RbCr<sub>5</sub>S<sub>8</sub> (C2/m), (001)-plane biaxial strain: +1.5% by PBEsol+U => maximum atom-resolved spin moment 3.302 μ_B
Pd3Te8 (R-3) by HSE06 (remark: doubtful: it includes the strain energy of another functional's geometry) => enthalpy of formation -0.28 eV/atom
YGeTaO<sub>6</sub> (P312) by HSE06 => strong-absorption onset (α = 10 μm⁻¹) 5.738 eV, reflectance at 589 nm 11.01 %, refractive index at 589 nm 1.993, Im(ñ) at 589 nm 0.000, refractive index at 193 nm 2.714, Im(ñ) at 193 nm 0.816
URh2Si2 (I4/mmm) by rVV10 => magnetization M 0.00 μB per atom
K5CuP2 (R-3m) by r2SCAN => enthalpy of formation -0.39 eV/atom
MnCo<sub>5</sub>P (P4/mmm) by MACE-MPA-0 (machine-learned potential) (remark: without LO-TO splitting) => highest-frequency Γ mode without LO–TO splitting 381 1/cm
1T-MoS2 (P-3m1), at 2 GPa by r2SCAN+D3(BJ) => relative change in volume ΔV/V<sub>0</sub> -3.695 %
Mn<sub>3</sub>WO<sub>6</sub> (R-3) by TASK (remark: not the ground state) => calculated energy gap 1.63 eV